Within PBEsol, Pd1 Sc2 Sn1 [Fm-3m, #225] is found to have an average volume per atom of 19.6 Å3/atom.

Within HSE06+D3, K5 Sb1 Te1 [P6_3/mmc, #194] is found to have an average volume per atom of 41.1 Å3/atom.

Within r²SCAN+D4, Bi1 Rh1 Te1 [P3m1, #156] is found to have an average volume per atom of 24.5 Å3/atom.

Within r2SCAN, Hf1 O7 Ta2 [Cm, #8] is found to have an average volume per atom of 14.1 Å3/atom.